Calculated properties

Zr4TaN4 (I4/m), neutral Ta vacancy, 36-atom cell
functional: optPBE-vdW
N(E) within ~0.4 eV of EF: 0.329 states/eV per atom

trigonal W₂Mo₃AlN₆ (P3m1, trigonal), neutral Vac_W (site 1 of 2), periodic cell with 48 atoms
functional: HSE06 hybrid DFT
N(E) within ~0.4 eV of EF: 0.353 states/eV per atom

Ti5NbTa2C6 (Amm2)
functional: r2SCAN meta-GGA
N(E) within ~0.4 eV of EF: 0.309 states/eV per atom
mixing energy relative to Ti₃TaC₃ and Nb₃TaC₃ in the Cmcm structure: -15.53 meV/atom

monoclinic IrBi₂O₆ (Pc, monoclinic)
functional: DFT-LDA
N(E) within ~0.4 eV of EF: 0.514 states/eV per atom

tetragonal Pt₅Sn₂ (P4/mmm, tetragonal), Bi_Sn (12-fold site), Bi doping level: 12.5%
functional: SG4
N(E) within ~0.4 eV of EF: 0.309 states/eV per atom

tetragonal Sr₂Cu₃InSn₄ (P-4m2, tetragonal), Zn_Cu (5-fold site), substitution level 1/12
functional: HISS
N(E) within ~0.4 eV of EF: 0.242 states/eV per atom

Zr2V3Cr (R-3m), Na substituting for Zr, 1 in 8
functional: HSE06 hybrid DFT
N(E) within ~0.4 eV of EF: 0.864 states/eV per atom

Sn5Ge3Te4 (Cm)
functional: HSE06 hybrid DFT
N(E) within ~0.4 eV of EF: 0.148 states/eV per atom

rhombohedral Ta₅Mo₂ (R-3m, rhombohedral), Zr_Ta (next to 4 Mo and 10 Ta), Zr doping level: 20%
functional: r2SCAN+SOC
N(E) within ~0.4 eV of EF: 0.959 states/eV per atom

rhombohedral CuGaSn₂O₆ (R3, rhombohedral), neutral Vac_Ga, periodic cell with 40 atoms
functional: r2SCAN meta-GGA
remark: doubtful: a missing or small moment may come from starting with too little spin, or none
N(E) within ~0.4 eV of EF: 0.502 states/eV per atom

rhombohedral Ag₂Cr₃TaS₈ (R-3m, rhombohedral), neutral Ag_S (next to 1 Ag and 3 Cr), periodic cell with 28 atoms
functional: DFT (PBEsol)
N(E) within ~0.4 eV of EF: 0.278 states/eV per atom
spin polarisation near the Fermi level: 3.88 %
total magnetization of the cell: 16.98 Bohr magnetons
highest spin magnetic moment among all atomic sites: 2.758 Bohr magnetons

G-phase Ti₆Ni₇Al₁₆, neutral Vac_Ni (site 1 of 2), periodic cell with 29 atoms
functional: r2SCAN meta-GGA
N(E) within ~0.4 eV of EF: 0.449 states/eV per atom

Ta3B4 (Immm), Nb substituting for Ta (12-fold site), 1 in 15
functional: AM05
N(E) within ~0.4 eV of EF: 0.274 states/eV per atom

tetragonal ordered Mg₃In₀.₅Al₀.₅ (P4/mmm, tetragonal)
functional: WC
N(E) within ~0.4 eV of EF: 0.420 states/eV per atom

cubic W₃Ag (Pm-3m, cubic), Nb_W, substitution level 1/24
functional: r2SCAN+SOC
N(E) within ~0.4 eV of EF: 0.597 states/eV per atom

rhombohedral Sr₂CaAl₉ (R-3m, rhombohedral)
functional: r2SCAN+SOC
N(E) within ~0.4 eV of EF: 0.376 states/eV per atom

orthorhombic HfW₂TiO₈ (Imm2, orthorhombic), N_O (site 1 of 4), N doping level: 12.5%
functional: DFT-LDA
N(E) within ~0.4 eV of EF: 0.544 states/eV per atom

triclinic Sr₃CuSn₃ (P-1, triclinic)
functional: r2SCAN+D3(BJ)-ATM
N(E) within ~0.4 eV of EF: 0.310 states/eV per atom

RhPd4Cu5 (P4/mmm), neutral Cu vacancy (site 2 of 3), 40-atom cell
functional: vdW-DF2
N(E) within ~0.4 eV of EF: 1.054 states/eV per atom
spin polarisation near the Fermi level: -11.06 %
total magnetization of the cell: 5.117 Bohr magnetons
highest spin magnetic moment among all atomic sites: 0.810 Bohr magnetons

monoclinic Sn₆TeS₈ (Cm, monoclinic)
functional: r2SCAN+rVV10
N(E) within ~0.4 eV of EF: 0.301 states/eV per atom
mixing energy relative to Sn₂Te₃ and Sn₂S₃ in the R-3m structure: 3.095 meV/atom

rhombohedral LaAu₄AgGa₂ (R-3m, rhombohedral)
functional: HSE06 hybrid DFT
remark: doubtful
N(E) within ~0.4 eV of EF: 0.304 states/eV per atom

tetragonal Mg₉In₂Sn (P4/mmm, tetragonal)
functional: DFT (PBEsol)
N(E) within ~0.4 eV of EF: 0.388 states/eV per atom

monoclinic MnCo₂CuN (P2/m, monoclinic)
functional: r2SCAN+rVV10
N(E) within ~0.4 eV of EF: 0.553 states/eV per atom
spin polarisation near the Fermi level: -54.54 %
highest spin magnetic moment among all atomic sites: 3.246 Bohr magnetons

orthorhombic Hf₃Ni₂Ge₃ (Cmcm, orthorhombic), Zr_Hf (9-fold site), Zr doping level: 8.33%
functional: DFT (PBEsol)
N(E) within ~0.4 eV of EF: 0.536 states/eV per atom

tetragonal MoPd₄ (I4/m, tetragonal), neutral Mo_Pd, periodic cell with 30 atoms
functional: HSE06 hybrid DFT
N(E) within ~0.4 eV of EF: 0.573 states/eV per atom

Sc4ZrO (P-1)
functional: DFT (PBEsol)
N(E) within ~0.4 eV of EF: 1.133 states/eV per atom

NiAg2Cu4 (I4mm)
functional: DFT (PBEsol)
N(E) within ~0.4 eV of EF: 0.475 states/eV per atom

NbGe2 (P3212), Ag substituting for Ge, 1 in 18
functional: r2SCAN meta-GGA
N(E) within ~0.4 eV of EF: 0.324 states/eV per atom

orthorhombic copper germanium sulphide (Cu₂GeS₃) (Imm2, orthorhombic)
functional: r2SCAN meta-GGA
N(E) within ~0.4 eV of EF: 0.110 states/eV per atom

monoclinic CaRhFeAsP (C2, monoclinic)
functional: DFT-LDA
N(E) within ~0.4 eV of EF: 0.621 states/eV per atom

monoclinic CaY₂HfP₄ (P2/m, monoclinic)
functional: DFT-LDA
N(E) within ~0.4 eV of EF: 0.169 states/eV per atom

orthorhombic TiTaPt₂Al₄ (Pmm2, orthorhombic), neutral Ta_Al (site 2 of 4), periodic cell with 32 atoms
functional: vdW-DF2
N(E) within ~0.4 eV of EF: 0.669 states/eV per atom